First-principles data

| Compound | Space group | System | Theory | Remark | Result |
|---|---|---|---|---|---|
| Zr9B10N4 | P-6m2, hexagonal | - | r²SCAN | - | volume 11 Å³/atom |
| Ge2WSe7 | P2, monoclinic | - | r²SCAN+rVV10 | - | volume 28 Å³/atom |
| BeSrO2 | I-42d, tetragonal | - | r²SCAN | - | density 4.75 g/cm³; cohesive energy 5.62 eV/atom |
| Fe2Mn3SiC | Fd-3m, cubic | j: 0.68, double counting: fixed, bands: r2scan, kelvin: 600 | r²SCAN+DMFT at 600 K with J = 0.68 eV and a fixed double counting, paramagnetic | - | paramagnet's gap by DMFT 0.0 eV; paramagnet's largest lasting local moment along one axis by DMFT 1.61 μB |
| VFeCs2S4 | F222, orthorhombic | (111) slab | r²SCAN+rVV10 | perhaps lowered by a distortion | surface energy 0.1 J/m2 |
| ScZrFe4 | F-43m | (311) surface | r²SCAN | - | surface energy 2.3 J/m2 |
| TaFeAl2 | Cm | - | r²SCAN | - | computed band gap 0.0 eV |
| TaMoMn4Al2 | P4/mmm | - | r²SCAN | - | bulk modulus 121 GPa |
| Nd2Tb4O10 | C2/c, monoclinic | - | r²SCAN | - | volume 15 Å³/atom |
| TiPdF6 | Fm-3m, cubic | - | HSE06 | - | computed least direct gap 4.39 eV |
| HgCu4S3 | Amm2, orthorhombic | - | HSEsol | - | volume 17 Å³/atom |
| TcNbTi2 | Fm-3m, cubic | - | r²SCAN | - | density 7.43 g/cm³; energy above competing phases 161 meV/atom; cohesive energy 5.66 eV/atom; states at Fermi level 1.41 per eV per atom |
| RuNb2MgSe6 | Pm, monoclinic | - | r²SCAN+rVV10 | the magnetic order is undecided | largest atomic moment 0.16 μB; magnetisation 0.00 T; size of the spin polarisation at Fermi level 0.00 %; lead of parallel spins over the best other order -3 meV per magnetic atom |
| GaCu2Ge | P2_1, monoclinic | - | r²SCAN | - | computed band gap 0.0 eV |
| β-TeO3 | - | (01-15) slab | r²SCAN+rVV10 | - | surface energy 1.8 J/m2 |
| Ga3MoZr | C2/m, monoclinic | - | r²SCAN | - | volume 16 Å³/atom |